DFT results

[LDA] NbS (space group No. 156), Sn-for-Nb substitution (Sn_Nb), 1 in 18: average DOS within approximately ±0.4 eV of the Fermi level = 0.627 states/eV per atom
[PBEsol] Hf2TiNi4Si4 (space group No. 71), neutral missing Si atom (v_Si) (next to 2 Hf, 6 Ni and 1 Ti), 33-atom cell: average DOS within approximately ±0.4 eV of the Fermi level = 0.495 states/eV per atom
[HSE06+D3(BJ)] NbWS4 (space group No. 1): average DOS within approximately ±0.4 eV of the Fermi level = 0.323 states/eV per atom
[PBEsol] Zr3Pt4Si4 (space group No. 71), neutral native Pt interstitial (Pt_i), 33-atom cell: average DOS within approximately ±0.4 eV of the Fermi level = 0.402 states/eV per atom
[SOGGA] NbRhCo2 (space group No. 123): average DOS within approximately ±0.4 eV of the Fermi level = 0.984 states/eV per atom
[WC] Ti4GeC2Bi (space group No. 187): average DOS within approximately ±0.4 eV of the Fermi level = 0.617 states/eV per atom
[HSE06] TiMo2Mn (space group No. 216), Ni-for-Mn substitution (Ni_Mn), 1 in 8: average DOS within approximately ±0.4 eV of the Fermi level = 0.590 states/eV per atom
[r2SCAN+SOC] Ti2Ru3Ga (space group No. 164): average DOS within approximately ±0.4 eV of the Fermi level = 0.551 states/eV per atom
[SOGGA] Cu2Ni3Ge2 (space group No. 166), neutral H in an interstitial position (H_i), 28-atom cell: average DOS within approximately ±0.4 eV of the Fermi level = 0.420 states/eV per atom
[optB88-vdW] W3ReSe4Te4 (space group Imm2), As substituting for Se (next to 3 W), 12.5% As: average DOS within approximately ±0.4 eV of the Fermi level = 0.378 states/eV per atom
[HSE06] Rh2PdAl3 (space group No. 123), Ni-for-Pd substitution (Ni_Pd), 1 in 4: average DOS within approximately ±0.4 eV of the Fermi level = 0.262 states/eV per atom
[OFR2] Sr2AuZn4Sn3 (space group No. 115), neutral missing Sn atom (v_Sn) (4-fold site), 30-atom cell: average DOS within approximately ±0.4 eV of the Fermi level = 0.380 states/eV per atom
[BEEF-vdW] Fe5Ni6Si (space group No. 12), neutral missing Fe atom (v_Fe) (next to 3 Fe, 8 Ni and 1 Si), 24-atom cell: average DOS within approximately ±0.4 eV of the Fermi level = 0.818 states/eV per atom, spin polarisation near the Fermi level = -42.44 %, M_tot per cell = 28.43 Bohr magnetons, maximum site-projected spin moment = 2.698 Bohr magnetons
[optPBE-vdW] Pt2Au13 (space group No. 2), neutral missing Au atom (v_Au) (site 4 of 7), 30-atom cell: average DOS within approximately ±0.4 eV of the Fermi level = 0.328 states/eV per atom
[HSE06] Pd6Sb2P (space group No. 157): average DOS within approximately ±0.4 eV of the Fermi level = 0.442 states/eV per atom
[OFR2] AuSb3Se3 (space group No. 11), Sn-for-Sb substitution (Sn_Sb) (next to 2 Au and 3 Se), 1 in 12: average DOS within approximately ±0.4 eV of the Fermi level = 0.352 states/eV per atom
[WC] rutile VO2, Ru-for-vanadium substitution (Ru_V), 25% Ru: average DOS within approximately ±0.4 eV of the Fermi level = 0.575 states/eV per atom, spin polarisation near the Fermi level = 41.65 %, M_tot per cell = 0.995 Bohr magnetons, maximum site-projected spin moment = 0.586 Bohr magnetons
[HISS] MoPt4 (space group No. 139), Ag-for-Pt substitution (Ag_Pt) (next to 12 Pt), 12.5% Ag: average DOS within approximately ±0.4 eV of the Fermi level = 0.591 states/eV per atom
[HSE06] MgZr2Pd9 (space group No. 123), neutral Zr on the Pd site (Zr_Pd) (site 3 of 4), 24-atom cell: average DOS within approximately ±0.4 eV of the Fermi level = 0.331 states/eV per atom
[r2SCAN] L12 TiPd3 (space group Pm-3m), Au substituting for Ti, 1 in 8 (remark: doubtful): average DOS within approximately ±0.4 eV of the Fermi level = 0.367 states/eV per atom
[r2SCAN+SOC] W4Ni11Pt (space group I-42m): average DOS within approximately ±0.4 eV of the Fermi level = 0.359 states/eV per atom
[PBEsol] URuSi (space group No. 62), Y-for-U substitution (Y_U), 1 in 8 (remark: doubtful: the cells may be in different spin or electronic states, so their differences needn't come from the stated change): average DOS within approximately ±0.4 eV of the Fermi level = 1.342 states/eV per atom
[SG4] Nb2Ti3C5 (space group No. 166): average DOS within approximately ±0.4 eV of the Fermi level = 0.299 states/eV per atom
[optB86b-vdW] Pt2Ni3Sn4 (space group No. 156), neutral Sn on the Pt site (Sn_Pt) (8-fold site), 36-atom cell: average DOS within approximately ±0.4 eV of the Fermi level = 0.464 states/eV per atom
[BEEF-vdW] ordered NbW0.5Mo0.5Se4 (space group No. 156): average DOS within approximately ±0.4 eV of the Fermi level = 0.403 states/eV per atom
[PBEsol] Sr2Au3Sn4Ge (space group C222), Pt substituting for Au (5-fold site), 1 in 9: average DOS within approximately ±0.4 eV of the Fermi level = 0.341 states/eV per atom
[r2SCAN] TiSi2NbC4 (space group No. 156), neutral O in an interstitial position (O_i), 32-atom cell: average DOS within approximately ±0.4 eV of the Fermi level = 0.168 states/eV per atom
[r2SCAN+SOC] Ag2AlTeSe4 (space group No. 1), Ge-for-Al substitution (Ge_Al), 1 in 4: average DOS within approximately ±0.4 eV of the Fermi level = 0.364 states/eV per atom
[r2SCAN+rVV10] Zr5CoPb3 (space group No. 193): average DOS within approximately ±0.4 eV of the Fermi level = 0.825 states/eV per atom
[vdW-DF3-opt1] Hf8Ga2C3N3 (space group P-3m1), neutral Hf vacancy (next to 3 N), 48-atom cell: average DOS within approximately ±0.4 eV of the Fermi level = 0.261 states/eV per atom
[r2SCAN] Hf6PdAs2 (space group No. 157), neutral native Hf interstitial (Hf_i), 27-atom cell: average DOS within approximately ±0.4 eV of the Fermi level = 0.626 states/eV per atom
[AM05] Ta2TiSi3C6 (space group No. 156), N-for-C substitution (N_C) (site 5 of 6), 1 in 18: average DOS within approximately ±0.4 eV of the Fermi level = 0.317 states/eV per atom